Simulation summary

compound, symmetry, system, method, remark, result
β-Ga2O3, C2/m, "Au on Ga's site, charge 0, on the Ga site with 6 O at 1.94 to 2.07 Å, atom: Au with 6 O at 2.00 to 2.49 Å, part of the defect", r2SCAN, -, ground-state Bader charge of Au 1.21 e
surface reaction Al(CH3)2_ads → Al(CH3)_ads + CH3_ads over Rh(111), -, -, optB88-vdW//rev-vdW-DF2, this method puts whole depositions too far uphill, energy of reaction with all species adsorbed separately -0.13 eV
gas-phase ion-pair formation e⁻ + Ir(EtCp)(cod) → Ir(EtCp)⁻ + cod⁺ + e⁻, -, "cod: 1,5-cyclooctadiene", PBE0-D3(BJ)//ωB97X-D3(BJ), not checked against measurements, thermochemical reaction threshold ΔE(0 K) 12.61 eV
Re2N, P63/mmc, r2SCAN structure, r2SCAN + spin-orbit coupling + Boltzmann transport with a constant relaxation time, the same calculation in r2SCAN missed its lab check on Hall coefficients for a constant mean free path, "295 K ordinary Hall coeff. (low field, B along a, − for electrons, + for holes) -1.16 ×10⁻¹⁰ m³/C; initial slope dρ_H/dB of the ordinary Hall resistivity at 295 K for B ∥ c (negative if electron-like) -2.15 ×10⁻¹⁰ m³/C; ordinary Hall coefficient R0 in the weak-field limit at 295 K, averaged over directions (negative for electron-like carriers) -1.49 ×10⁻¹⁰ m³/C"
electron-induced loss of a singly charged fluorine cation from gas-phase TaFCl4 leaving neutral TaCl4 and 2 free electrons, -, -, B2GP-PLYP-D3(BJ)//ωB97X-D3(BJ), not checked against measurements, thermochemical reaction threshold ΔE(0 K) 22.77 eV
m-ZrO2(-111) hydroxylated with 4.5 bridging OH nm⁻², -, "reaction O-H* + MoOF4 → O-MoF4(OH)*, at a gas pressure of 10 Pa, in a 1.33 nm² simulation cell", transition-state theory on ωB97M-V//r2SCAN+rVV10, r2SCAN+rVV10 missed its lab check on sticking probabilities; includes a rearrangement of the surface; other bonds change too; with estimated vibrations, "log10 k_fwd (k_fwd in s⁻¹, adsorbed reactant) at 250 °C -4.0"
amorphous HfO2 with 6.7 OH per nm², -, "tetrakis(dimethylamido)hafnium adsorbed on a full inhibitor layer of trichloro(propyl)silane (bound by Si(nPr)Cl3 + H* → SiC3H7Cl2* + HCl; 2.5 per nm²), less one molecule per cell,, 1.19 nm² cell, gas at 10 Pa", transition-state theory on r2SCAN+rVV10, not checked against measurements; one patch of a glass that a learned potential made; with estimated vibrations, "log10 θeq of the intact molecule at 250 °C, neglecting reactions -6.9"
the gas-phase reaction Al(N(CH3)2)2(dmap) → Al(CH3N(CH3)CH2CH(CH2)O)(N(CH3)2) + HN(CH3)2, -, dmap: 1-dimethylamino-2-propoxide, PBE0-D3(BJ), the same calculation in ωB97M-V missed its lab check on main-group barriers, enthalpy barrier at 298 K for one step 205.4 kJ mol⁻¹; activation entropy of an individual reaction step at 298 K and 1 bar -20 J/(mol K)
freestanding (011)-oriented monoclinic Hf0.5Zr0.5O2 (P21/c) thin film with a thickness of 8 cation layers, -, "alternating Hf/Zr layers, 3 substitution(s) of 2 F for one O per 38 Å² cell on each side", PBEsol on r2SCAN+rVV10 geometries, not checked against measurements, "γ_surf (mean of both faces, relative to the crystal and free HF and H2O at 0 K) -0.69 J m-2; excess energy over the bulk monoclinic (P21/c) polymorph and free HF and H2O molecules at 0 K -201.5 meV per cation; reaction energy ΔEr of the pristine film with HF, releasing H2O, per O replaced by 2 F (negative if favourable) -1.757 eV; absolute electrostatic potential energy difference between the vacuum regions on either side of the slab 0.05 eV"
"aqueous conversion of [MoF4(H2O)2] (octahedral, triplet) to [MoF4(H2O)2] (octahedral, singlet)", -, -, r2SCAN-D4/SMD//B3LYP-D4 with no outer waters, not checked against measurements; a structure keeps a stray imaginary mode, "standard Gibbs energy change (ΔG°, 25 °C) 96.0 kJ mol⁻¹"
amorphous InGaZnO4 of low density (5.53 g/cm³), -, "O atom (bonded to 3 Ga; 2.82 Å from the defect) at an O vacancy holding one H (charge -1; as H on metal; the missing O was bonded to 3 In and 1 Ga; nearest metals Ga at 1.9 Å, In at 2.6 Å, In at 2.7 Å, In at 3.1 Å and Ga at 3.2 Å)", LAK on r2SCAN geometries, "such values missed their lab check; a learned potential made the glass; metals trap two of the electrons, and in HSE06 such forms are almost never as stable as charge +1; includes a lasting rearrangement of the glass", oxygen-17 quadrupolar coupling C_Q 5.43 MHz
bare (110) face of RuAl, -, "reacted tricarbonyl(2,3-dimethylbutadiene)ruthenium (split into C8H10O2Ru (on Al and Ru) and CO (on Ru)), adsorbate coverage of 1.00 per nm²", r2SCAN on r2SCAN+rVV10 geometries, other products may be lower, work function of the adsorbate-covered surface 4.42 eV
(101) surface of α-cristobalite SiO2 with 4.9 Q³ silanols/nm², -, "band of the symmetric Mo-Cl stretch of Cl bonded to Mo (one mode per cell) at the reacting site before the step O-MoCl4* + H2O + H2O → O-MoCl3(OH)* + HCl + H2O (earlier: MoCl5 binds at O-H and loses Cl as HCl), simulation cell of 1.6 nm²", r2SCAN+rVV10, not checked against measurements, IIR per cell (E ⊥ surface) 20 km/mol
MoP, "P-6m2, #187", "Co diffusing by the vacancy mechanism, occupying the P lattice site, associated with a missing P atom", PBEsol on r2SCAN geometries, not checked against measurements, impurity–vacancy binding energy (positive if attractive) -0.03 eV
O-site N in amorphous In-Ga mixed oxide ([In]:[Ga] = 1:1), -, "at an O site with original bond lengths of 1.88 and 1.93 Å (Ga–O) and 2.17 Å (In–O), EF at the CBM, relative to ½N2 and ½O2", HSE06 (relaxed in HSE06), "a learned potential made the glass; not checked against measurements, and a related check on crystals missed; one site in one model", "E_form, charge state +1 5.38 eV; E_form, charge state 0 4.97 eV; E_form, charge state -1 4.09 eV"
gaseous SiPh(OMe)2, -, name: dimethoxo(phenyl)silicon, ωB97M-V//ωB97X-D3(BJ), -, Si 3p weight in the excess-electron MO of the relaxed anion 48 %; Si 3s weight in the excess-electron MO of the relaxed anion 24 %; C 2p weight in the excess-electron MO of the relaxed anion 11 %; O 2p weight in the excess-electron MO of the relaxed anion 8 %; root-mean-square (RMS) radius of the orbital occupied by the extra electron in the geometry-optimized anion 1.9 Å
zinc-blende InP, F-43m, F on P's site, DD-RSH-CAM, -, "nearest-neighbor F-In distance (charge state +2) 2.23 Å; F displacement from the ideal lattice site, charge state +2 0.69 Å; nearest-neighbor F-In distance (charge state 0) 2.16 Å; F displacement from the ideal lattice site, charge state 0 1.18 Å"
pseudomorphic silver on a single layer of WSe2, -, 2 ML coverage, r2SCAN+rVV10, -, "electron work function 4.28 eV; closest film–substrate contact to Se, first film layer 2.70 Å; q_Bader per atom (first layer) 0.06 e; abs(ms) per atom in the topmost layer, Hirshfeld partitioning 0.00 μB; top-layer d-band centroid relative to the Fermi energy -4.16 eV"
gaseous SnH2(NHMe2), -, name: (dimethylamine)dihydridotin, B2GP-PLYP-D3(BJ)//ωB97X-D3(BJ), not checked against measurements, IP_vert 7.58 eV; adiabatic ionisation energy 7.06 eV; adiabatic electron affinity (anion is a weakly bound complex of fragments) 0.33 eV; negative-ion vertical detachment energy (ion made up of loosely held fragments) 1.37 eV
Nb2O5 glass, -, "reaction Nb-O + H2O → Nb-OH + H-O of one molecule with one Nb-O bond, at one 1.86 Å bond selected for low transition-state and product energies, attacked Nb coordinated by 5 O, leaving O by 2 Nb, Nb–O–Nb angle 110°", PBE0-D3(BJ) on r2SCAN+rVV10 geometries, the same calculation in r2SCAN+rVV10 missed its lab check on reaction energies; a learned potential made the glass; other bonds change too; the search is unsure in glasses with a metal; the attacked bond doesn't fully break; counted from a lower form of the glass, "reaction energy ΔE referenced to the isolated molecule and the bare glass, negative if favorable -1.27 eV"
amorphous SiCN:H dielectric whose H atomic fraction is 39% (represented by Si36N22C28H54), -, "reaction Si-CH3 + H2 → Si-H + CH4 of one molecule with one Si-CH3 bond, at one 1.88 Å bond picked as typical, with the attacked Si bonded to 4 C, and the leaving C to 3 H and 1 Si at angles of 107°, 113° and 115° to the bond, before the molecule comes", r2SCAN+rVV10, the glass is a bond-switching model, q_Bader(attacked Si) 2.78 e; Bader effective charge of the departing C atom -0.73 e
gaseous FeBr(CO)3⁺, -, "quintet, cation of: bromotricarbonyliron", ωB97X-D3(BJ), -, distance between the iron and bromine atoms 2.245 Å; centre-to-ligand Fe–C distance 2.160 Å; minimum Br-Fe-C angle 102 degrees; θ_max(Br–Fe–C) 111 degrees; smallest C–Fe–C bond angle 101 degrees; largest angle subtended at Fe by two C atoms 126 degrees
an O vacancy with added N near the interface of amorphous Al2O3 on amorphous InGaZn4O7, -, 0.2 Å into the amorphous InGaZn4O7 from interface 2, HSE06, one site in one model; a lower structure may be missing; includes a wider rearrangement of the stack; not checked against measurements, "passivation energy with respect to molecular N2 for EF at midgap of amorphous InGaZn4O7 (exothermic < 0) 1.16 eV; reaction energy of passivation by NH3 with release of 3/2 H2, Fermi level at midgap of amorphous InGaZn4O7 (negative = exothermic) 2.27 eV"
wurtzite-structure GaN with an overall cation-site Sc fraction of 25% and the dopants filling adjacent cation layers along c in turn, -, fully relaxed Ga36Sc12N48 supercell, r2SCAN+rVV10, -, ρ 5.341 g/cm^3; effective frequency of polar phonons polarized perpendicular to c 540 cm⁻¹; effective polar-mode frequency along the c-axis 513 cm⁻¹